First-principles data

We ran r2SCAN+rVV10 shifted to the HSE06 gap on Bi2Au3KCs2 [R-3m] and found that its refractive index at long wavelengths is 3.08, its electronic permittivity is 9.46, its refractive index at 589 nm is 4.55, its birefringence at long wavelengths is 0.185, its birefringence at 589 nm is 0.029 and its onset of direct absorption at 1 per μm is 1.86 eV.
We ran r2SCAN+rVV10 shifted to the HSE06 gap on C4H12N18O4Zn [P21/c] and found that its refractive index at long wavelengths is 1.73, its electronic permittivity is 3.00, its refractive index at 589 nm is 1.76, its birefringence at long wavelengths is 0.372, its birefringence at 589 nm is 0.400 and its Abbe number is 36.
We ran r2SCAN shifted to the HSE06 gap on CrBa2HO3 [Immm] and found that its refractive index at long wavelengths is 2.09, its electronic permittivity is 4.37, its refractive index at 589 nm is 2.17, its birefringence at long wavelengths is 0.133, its birefringence at 589 nm is 0.204 and its onset of direct absorption at 1 per μm is 3.22 eV.
We ran r2SCAN shifted to the HSE06 gap+SOC on BiCsSiO4 [P21/m] and found that its refractive index at long wavelengths is 1.82, its electronic permittivity is 3.32, its refractive index at 589 nm is 1.86, its birefringence at long wavelengths is 0.072, its birefringence at 589 nm is 0.084 and its Abbe number is 28.
We ran r2SCAN shifted to the HSE06 gap on NaInTe2O6 [Pbca] and found that its refractive index at long wavelengths is 1.97, its electronic permittivity is 3.87, its refractive index at 589 nm is 2.02, its birefringence at long wavelengths is 0.018, its birefringence at 589 nm is 0.021 and its Abbe number is 25.
When Si3As4 [P-43m] is calculated with r2SCAN shifted to the HSE06 gap, the refractive index at long wavelengths is 3.62, the electronic permittivity is 13.1, the refractive index at 589 nm is 4.23, the onset of direct absorption at 1 per μm is 1.25 eV, the theoretical onset above band gap is 0.32 eV and the onset of direct absorption at 10 per μm is 1.95 eV.
We ran r2SCAN+rVV10 shifted to the HSE06 gap on Cd2PbCl6 [P-31m] and found that its refractive index at long wavelengths is 1.93, its electronic permittivity is 3.73, its refractive index at 589 nm is 1.99, its birefringence at long wavelengths is 0.013, its birefringence at 589 nm is 0.013 and its Abbe number is 25.
When MgCoF5 [P21/c] is calculated with r2SCAN+U shifted to the HSE06 gap, the refractive index at long wavelengths is 1.53, the electronic permittivity is 2.35, the refractive index at 589 nm is 1.56, the birefringence at long wavelengths is 0.069, the birefringence at 589 nm is 0.080 and the Abbe number is 27.
When diindium trisulfide [I41md] is calculated with r2SCAN+rVV10 shifted to the HSE06 gap, the refractive index at long wavelengths is 2.17, the electronic permittivity is 4.71, the refractive index at 589 nm is 2.28, the birefringence at long wavelengths is 0.042, the birefringence at 589 nm is 0.038 and the Abbe number is 13. As measured, In2S3 (I41/amd) has an electronic permittivity of 6.5. As measured, In2S3 (γ, P-3m1) has a refractive index of 2.84 (300 K, Sb-doped).
When PtGeSe4 [C2/m] is calculated with r2SCAN+rVV10 shifted to the HSE06 gap, the refractive index at long wavelengths is 3.74, the electronic permittivity is 14.0, the refractive index at 589 nm is 4.50, the birefringence at long wavelengths is 0.249, the birefringence at 589 nm is 1.007 and the onset of direct absorption at 1 per μm is 1.43 eV.
We ran r2SCAN+rVV10 shifted to the HSE06 gap on Cs5SiP3 [Pnma] and found that its refractive index at long wavelengths is 2.43, its electronic permittivity is 5.89, its refractive index at 589 nm is 2.80, its birefringence at long wavelengths is 0.341, its birefringence at 589 nm is 0.626 and its onset of direct absorption at 1 per μm is 1.81 eV.
When VFeO3 [P21/c] is calculated with r2SCAN+U shifted to the HSE06 gap, the refractive index at long wavelengths is 2.43, the electronic permittivity is 5.90, the refractive index at 589 nm is 2.97, the birefringence at long wavelengths is 0.366, the birefringence at 589 nm is 0.822 and the onset of direct absorption at 1 per μm is 2.04 eV.
We ran r2SCAN+rVV10 shifted to the HSE06 gap on Rb2IBr3 [P42/nmc] and found that its refractive index at long wavelengths is 2.21, its electronic permittivity is 4.88, its birefringence at long wavelengths is 1.438, its onset of direct absorption at 1 per μm is 2.22 eV, its theoretical onset above band gap is 0.03 eV and its onset of direct absorption at 10 per μm is 2.24 eV.
When LaRb3O3 [Imma] is calculated with r2SCAN shifted to the HSE06 gap, the refractive index at long wavelengths is 1.78, the electronic permittivity is 3.17, the refractive index at 589 nm is 1.83, the birefringence at long wavelengths is 0.035, the birefringence at 589 nm is 0.036 and the onset of direct absorption at 1 per μm is 3.41 eV.
When Ga2CdCl8 [C2/m] is calculated with r2SCAN+rVV10 shifted to the HSE06 gap, the refractive index at long wavelengths is 1.75, the electronic permittivity is 3.06, the refractive index at 589 nm is 1.78, the birefringence at long wavelengths is 0.059, the birefringence at 589 nm is 0.063 and the Abbe number is 40.
We ran r2SCAN+U+rVV10 shifted to the HSE06 gap on MnTlICl2 [P21/m] and found that its refractive index at long wavelengths is 2.02, its electronic permittivity is 4.09, its refractive index at 589 nm is 2.10, its birefringence at long wavelengths is 0.041, its birefringence at 589 nm is 0.062 and its Abbe number is 18.
We ran r2SCAN shifted to the HSE06 gap on CsPaF6 [R-3] and found that its refractive index at long wavelengths is 1.51, its electronic permittivity is 2.27, its refractive index at 589 nm is 1.52, its birefringence at long wavelengths is 0.021, its birefringence at 589 nm is 0.022 and its Abbe number is 73.
We ran r2SCAN shifted to the HSE06 gap on La3In2Ga3O12 [Ia-3d] and found that its refractive index at long wavelengths is 1.92, its electronic permittivity is 3.70, its refractive index at 589 nm is 1.96, its Abbe number is 40, its onset of direct absorption at 1 per μm is 4.68 eV and its theoretical onset above band gap is 0.13 eV.
We ran r2SCAN shifted to the HSE06 gap on Ca3GeO4Cl2 [Pnma] and found that its refractive index at long wavelengths is 1.74, its electronic permittivity is 3.02, its refractive index at 589 nm is 1.76, its birefringence at long wavelengths is 0.010, its birefringence at 589 nm is 0.011 and its Abbe number is 48.
When RhTl2Li3O6 [C2/m] is calculated with r2SCAN shifted to the HSE06 gap, the refractive index at long wavelengths is 2.49, the electronic permittivity is 6.19, the refractive index at 589 nm is 2.89, the birefringence at long wavelengths is 0.528, the birefringence at 589 nm is 0.950 and the onset of direct absorption at 1 per μm is 2.16 eV.
When cesium hexachlorotungstate(V) [R-3] is calculated with r2SCAN+U+rVV10 shifted to the HSE06 gap, the refractive index at long wavelengths is 2.09, the electronic permittivity is 4.37, the refractive index at 589 nm is 2.41, the birefringence at long wavelengths is 0.011, the birefringence at 589 nm is 0.115 and the onset of direct absorption at 1 per μm is 2.06 eV.
When CrSnF5 [Immm] is calculated with r2SCAN+U shifted to the HSE06 gap, the refractive index at long wavelengths is 1.71, the electronic permittivity is 2.91, the refractive index at 589 nm is 1.75, the birefringence at long wavelengths is 0.092, the birefringence at 589 nm is 0.110 and the Abbe number is 22.
When Cr3BaCsF12 [C2/c] is calculated with r2SCAN+U shifted to the HSE06 gap, the refractive index at long wavelengths is 1.52, the electronic permittivity is 2.32, the refractive index at 589 nm is 1.53, the birefringence at long wavelengths is 0.036, the birefringence at 589 nm is 0.038 and the Abbe number is 66.
When WSc2CeO8 [Cmmm] is calculated with r2SCAN shifted to the HSE06 gap, the refractive index at long wavelengths is 2.17, the electronic permittivity is 4.70, the refractive index at 589 nm is 2.23, the birefringence at long wavelengths is 0.200, the birefringence at 589 nm is 0.227 and the Abbe number is 24.
We ran r2SCAN+rVV10 shifted to the HSE06 gap on EuSr2Te3 [P-3m1] and found that its refractive index at long wavelengths is 2.33, its electronic permittivity is 5.45, its refractive index at 589 nm is 2.40, its birefringence at long wavelengths is 0.055, its birefringence at 589 nm is 0.031 and its onset of direct absorption at 1 per μm is 1.87 eV.
We ran r2SCAN shifted to the HSE06 gap on SbOF3 [P212121] and found that its refractive index at long wavelengths is 1.62, its electronic permittivity is 2.62, its refractive index at 589 nm is 1.64, its birefringence at long wavelengths is 0.066, its birefringence at 589 nm is 0.074 and its Abbe number is 41.
When HfCuF6 [Fm-3m] is calculated with r2SCAN shifted to the HSE06 gap, the refractive index at long wavelengths is 1.42, the electronic permittivity is 2.01, the refractive index at 589 nm is 1.43, the Abbe number is 67, the onset of direct absorption at 1 per μm is 4.49 eV and the theoretical onset above band gap is 0.18 eV.
We ran r2SCAN+rVV10 shifted to the HSE06 gap on UCs2S2Br4 [C2/m] and found that its refractive index at long wavelengths is 2.02, its electronic permittivity is 4.08, its refractive index at 589 nm is 2.14, its birefringence at long wavelengths is 0.214, its birefringence at 589 nm is 0.238 and its onset of direct absorption at 1 per μm is 2.71 eV.
When IrPtLi4O6 [C2] is calculated with r2SCAN shifted to the HSE06 gap, the refractive index at long wavelengths is 2.37, the electronic permittivity is 5.60, the refractive index at 589 nm is 1.94, the birefringence at long wavelengths is 0.317, the birefringence at 589 nm is 1.606 and the onset of direct absorption at 1 per μm is 1.78 eV.
We ran r2SCAN shifted to the HSE06 gap on NaLaTi2O6 [Pmn21] and found that its refractive index at long wavelengths is 2.25, its electronic permittivity is 5.08, its refractive index at 589 nm is 2.34, its birefringence at long wavelengths is 0.011, its birefringence at 589 nm is 0.015 and its Abbe number is 19.
When Sr2RhTeO6 [C2/m] is calculated with r2SCAN shifted to the HSE06 gap, the refractive index at long wavelengths is 2.09, the electronic permittivity is 4.37, the refractive index at 589 nm is 2.18, the birefringence at long wavelengths is 0.130, the birefringence at 589 nm is 0.191 and the onset of direct absorption at 1 per μm is 2.78 eV.
We ran r2SCAN+rVV10 shifted to the HSE06 gap on BaSrMnTe3 [Pnma] and found that its refractive index at long wavelengths is 2.53, its electronic permittivity is 6.41, its refractive index at 589 nm is 2.80, its birefringence at long wavelengths is 0.028, its birefringence at 589 nm is 0.042 and its onset of direct absorption at 1 per μm is 2.44 eV.